Crystal; Space group; Case; Method; Surface formation energy [J m⁻²]
KZnSb; P6_3/mmc, #194; (0001)-oriented surface; r2SCAN+rVV10; 0.48
WB3; C2/m; (001) surface; DFT (r2SCAN); 2.17
AcAlF6; R-3, #148; (11-20)-oriented surface; r2SCAN+rVV10; 0.68
LiBi2Th4Te3; R-3m, #166; (0001)-oriented surface; r2SCAN+rVV10; 0.31
BaIr2P2; I4/mmm, #139; (001)-oriented surface, another cut; DFT-PBE; 0.66
MgSnI4; C2/m, #12; (201)-oriented surface; vdW-DF-cx; 0.20
CeRh; Cmcm, #63; (111)-oriented surface; DFT-PBE; 1.02
AuGaO2; R-3m, #166; (01-15)-oriented surface; r2SCAN+rVV10; 1.39
YZnAsO; R-3m; (10-17) surface; DFT (r2SCAN); 0.72
CaZnSi; P-6m2, #187; (0001)-oriented surface, another cut; DFT (r2SCAN); 1.23
Hf5NiSb2; I4/mcm, #140; (100)-oriented surface; DFT (r2SCAN); 1.29
BaPtCd; Pnma, #62; (001)-oriented surface; DFT (r2SCAN); 0.65
Na3Bi4Te8; P-3m1; (0001) surface; DFT (r2SCAN); 0.08
Nb5B8S2; P-3m1, #164; (0001)-oriented surface; DFT (r2SCAN); 0.04
phoenicochroite (Pb2CrO5); -; (001)-oriented surface, no spin; r2SCAN+rVV10; 0.46
YAlSi; Cmcm, #63; (110)-oriented surface; DFT (r2SCAN); 1.34